[r²SCAN ΔSCF] 4H-SiC (P6_3mc, no. 186), Ga_Si–S_C center, 4H polytype, charge +1, on the Si site with 4 C at 1.89 to 1.90 Å and the C site with 4 Si at 1.89 Å, atom: S with 3 Si at 2.15 to 2.17 Å and 1 Ga at 2.27 Å, part of the defect (remark: such values missed their lab check, which had only other elements): core-level S 2p binding-energy shift (relative to S on C's site at charge +2) = -0.77 eV, initial-state part of the S 2p shift (relative to S on C's site at charge +2) = -0.78 eV, final-state (screening) part of the S 2p shift (relative to S on C's site at charge +2) = 0.01 eV